DFT results

PET-OMat-S (machine-learned potential) predicts that tetragonal AlAsS₄ (space group I4̄) has a bulk modulus B of 15 GPa. PBEsol predicts that rhombohedral CsO₃RbSn₂ (space group R3̄m) has a bulk modulus B of 25 GPa. PBEsol gives rhombohedral GaHgSSb (space group R3m) a bulk modulus B of 53 GPa. MACE-MPA-0 (machine-learned potential) predicts that tetragonal B₂IrPdSc (space group I4̄m2) has a bulk modulus B of 197 GPa. rVV10 predicts that C16H22Br6F2N2Sn (space group P-1) has a bulk modulus B of 13 GPa. HSE06 predicts that tetragonal C₂CoFeNi₄Zn₂ (space group I4/mmm) has a bulk modulus B of 225 GPa. rigid-ion Morse (force field) predicts that monoclinic BaCa₃Ge₄O₁₂ (space group Pm) (remark: doubtful) has a bulk modulus B of 206 GPa. PET-MAD-S 1.6 (machine-learned potential) gives tetragonal Au₄In₂La (space group I4/mmm) a bulk modulus B of 90 GPa. r2SCAN gives ZrNi7 (space group P-6m2) (on the lattice of NbNi7) a bulk modulus B of 231 GPa. PBEsol gives Sr4MgS5 (space group I4/mmm) a bulk modulus B of 55 GPa. PET-OMat-S (machine-learned potential) gives trigonal ordered Si₀.₅Sn₀.₅ (space group P3m1) a bulk modulus B of 52 GPa. r2SCAN predicts that rhombohedral AuPd₂W (space group R3̄m) has a bulk modulus B of 200 GPa. PBEsol gives trigonal CuIn₂Ni₂ (space group P3m1) a bulk modulus B of 123 GPa. PET-OMat-S (machine-learned potential) gives orthorhombic Ag₃Nb₂Pt (space group Pmm2) a bulk modulus B of 152 GPa. MACE-MPA-0 (machine-learned potential) predicts that VScO3 (space group P63/mmc) has a bulk modulus B of 156 GPa. PBEsol predicts that tetragonal AlCoSc₂ (space group P4/mmm) has a bulk modulus B of 95 GPa.